Q: What does PBEsol on HSE06 bands+SOC give for wurtzite indium monophosphide in No. 186 (ε_[1$\bar{1}$00] = +0.5%, uniaxial)?
A: The electron mobility (directional average, 300 K) is 3684 cm²/Vs, the μ$_n$ (∥ stress, 300 K) is 3542 cm²/Vs, the mean electron mobility transverse to the applied stress at 300 K is 3754 cm²/Vs, the directionally averaged hole mobility at 300 K is 162.0 cm²/Vs, the μ$_h$ along the stress axis at 300 K is 118.9 cm²/Vs and the mean transverse hole mobility μ$_h$ (⊥ loading axis, T = 300 K) is 183.6 cm²/Vs.
In the lab, InP (phase not stated) shows a hole mobility of 150 cm²/(V s) (high-purity, undoped). In the lab, unstrained InP (cubic, F-43m) shows an electron mobility of 4600 cm²/(V s) (300 K).

Task: estimate the DFT-r2SCAN result for K$_3$WO$_3$F$_3$ in No. 146 (remark: without LO-TO splitting).
Answer: ω$_{max}$(Γ) 923 cm^-1

Q: What does PET-OMAD-S (machine-learned potential) give for ZnInGaS4 in I-4 (remark: without LO-TO splitting)?
A: The ω$_{max}$(Γ) is 353 cm^-1.

Q: What does DFT-HSE06 give for molybdenum triboride in No. 166 (biaxial ε$_∥$ = +2.4%, (0001) plane)?
A: The D(E) averaged from about 0.2 eV below to about 0.2 eV above E$_F$ is 0.095 states/eV per atom, the energy difference ΔE with respect to the unstrained lattice is 19.55 meV/atom and the direction-averaged in-plane stress σ$_{ip}$ (positive for tension) is 14.10 GPa.

Q: What does BEEF-vdW give for Cs$_2$SrCaI$_6$ in No. 225?
A: The cell volume per atom is 52.3 A^3/atom.

Q: What does HISS give for L12 zirconium trialuminide?
A: The lowest Γ-point phonon frequency excluding acoustic modes (imaginary reported as negative) is 227.6 cm^-1.

Q: What does DFT-PBEsol give for W2Mn3CoGa2 in I4mm?
A: The D(E) averaged from about 0.4 eV below to about 0.4 eV above E$_F$ is 0.635 states/eV per atom, the polycrystalline shear modulus in the Voigt-Reuss-Hill approximation is 114.8 GPa, the VRH Young's modulus is 298.5 GPa, the highest Γ-point phonon frequency of the simulation cell is 313.4 cm^-1, the Voigt-Reuss-Hill Poisson ratio ν$_{VRH}$ is 0.300 and the isotropic aggregate V$_P$ is 5.737 km/s.

Q: What does r2SCAN+SOC give for SrBi$_2$O$_6$ in No. 162 (biaxial ε$_∥$ = +3%, (10$\bar{1}$0) plane)?
A: The energy difference ΔE with respect to the unstrained lattice is 10.59 meV/atom and the direction-averaged in-plane stress σ$_{ip}$ (positive for tension) is 3.431 GPa.

Task: estimate the DFT-r2SCAN result for NbPt in No. 123 (remark: without LO-TO splitting).
Answer: ω$_{max}$(Γ) 190 cm^-1

Task: estimate the DFT-PBEsol result for LaRu$_2$Ge$_2$ in No. 139.
Answer: ρ × λ parallel to the c axis 9.422 10⁻¹⁶ Ω m²

Task: estimate the WC result for ordered Ba$_{0.5}$Sr$_{0.5}$Ga$_2$ in No. 191.
Answer: D(E) averaged from about 0.2 eV below to about 0.2 eV above E$_F$ 0.517 states/eV per atom

Q: What does rVV10 give for GeBi$_2$S$_2$Te$_2$ in No. 160 (remark: without LO-TO splitting)?
A: The ω$_{max}$(Γ) is 228 cm^-1.

Task: estimate the GFN1-xTB (tight binding) result for ordered Ge$_{0.5}$Si$_{0.5}$C in No. 160 (ε_[0001] = -1%, uniaxial).
Answer: calculated band gap 0.79 eV

Task: estimate the HSE03 result for TiAgGa in Amm2 (on the lattice of ScAgGa).
Answer: D(E) averaged from about 0.4 eV below to about 0.4 eV above E$_F$ 0.675 states/eV per atom

Task: estimate the DFT-HSE06 result for CuAg3Br4 in P-43m.
Answer: calculated band gap 2.12 eV

Q: What does TPSS give for HfSb2 in P4/nmm?
A: The calculated band gap is 0.00 eV.